Simulation summary

At the hybrid DFT (HSE06) level, ErOCl (space group R-3m, rhombohedral) (remark: 4f levels left out) shows a theoretical Eg of 5.93 eV. According to hybrid DFT (HSE06), RaCa6O(PO4)4 (space group R-3m, rhombohedral) has a theoretical Eg of 6.04 eV. According to hybrid DFT (HSE06), InPa(BO3)2 (space group C2/c) has a theoretical Eg of 3.03 eV. According to hybrid DFT (HSE06), Rb2MnSc2Te6 (space group C2/m, monoclinic) has a theoretical Eg of 0.00 eV.